Task: estimate the DFT-HSE06 result for the P-B pair ($\mathrm{P_{Si}}$–$\mathrm{B_{Si}}$) in β-N$_4$Si$_3$ (charge -1, spin 1/2, about C1 symmetry, nucleus: N with 1 P at 1.71 Å and 2 Si at 1.74 to 1.75 Å, 1.71 Å from the atom with the most spin) (remark: this charge is never the stable one).
Answer: smallest-magnitude principal value of the ¹⁴N hyperfine tensor 46.9 MHz, ¹⁴N principal hyperfine coupling constant (middle by magnitude) 47.2 MHz, ¹⁴N hyperfine A-tensor eigenvalue with the largest absolute value 53.3 MHz and core-polarization correction to the ¹⁴N Fermi-contact hyperfine coupling -0.87 MHz